Calculated properties

Within r2SCAN+D3(BJ), trigonal GaIn₃Se₃S (P3m1, trigonal) ((0001) plane strained biaxially by +2%, remaining dimensions unchanged) is found to have a nearest-neighbor distance averaged over all atoms of 2.589 Å, a smallest first-neighbour distance of indium of 2.552 Å and a d_max from In to its first coordination shell of 2.797 Å. ZrMg (P4/mmm) (on the lattice of PdMg) was studied in DFT (PBEsol), where its nearest-neighbor distance averaged over all atoms equals 2.727 Å and its mean Zr-site bond distance (CN = 14) equals 2.906 Å. Within DFT (PBE), a sheet of Sn2S2SeTe is found to have a nearest-neighbor distance averaged over all atoms of 2.694 Å, a height difference Δz between the highest and lowest atoms of 3.337 Å, a cell parameter a of 3.818 Å, a b-axis length of 6.681 Å and a mean Sn-site bond distance (CN = 6) of 2.731 Å. A two-dimensional structure of GeAs₂STe₃ was studied in DFT-LDA, where its nearest-neighbor distance averaged over all atoms equals 2.715 Å, its height difference Δz between the highest and lowest atoms equals 9.771 Å, its cell parameter a equals 3.906 Å and its first-shell ⟨d⟩ at the As site equals 2.758 Å. monoclinic AuCsBr₃ (C2/m, monoclinic) (lattice parameters set to RbAuBr₃ values) was studied in DFT (PBE), where its nearest-neighbor distance averaged over all atoms equals 2.728 Å and its mean Cs-site bond distance (CN = 9) equals 3.795 Å. monoclinic GaAuSSe (Cm, monoclinic) ((001) plane strained biaxially by +1%, remaining dimensions unchanged) was studied in r2SCAN+D3(BJ), where its nearest-neighbor distance averaged over all atoms equals 2.394 Å, its smallest first-neighbour distance of gallium equals 2.339 Å and its d_max from Ga to its first coordination shell equals 2.549 Å. orthorhombic TiZrSi₄ (Amm2, orthorhombic) (+1% [010] uniaxial strain, lateral dimensions fixed) was studied in DFT (PBE), where its nearest-neighbor distance averaged over all atoms equals 2.553 Å, its smallest first-neighbour distance of titanium equals 2.633 Å and its d_max from Ti to its first coordination shell equals 2.813 Å. A two-dimensional structure of HfO₂ was studied in DFT (PBE) (remark: doubtful), where its nearest-neighbor distance averaged over all atoms equals 1.958 Å, its height difference Δz between the highest and lowest atoms equals 4.238 Å, its cell parameter a equals 4.838 Å, its b-axis length equals 5.855 Å and its mean Hf-site bond distance (CN = 4) equals 2.012 Å.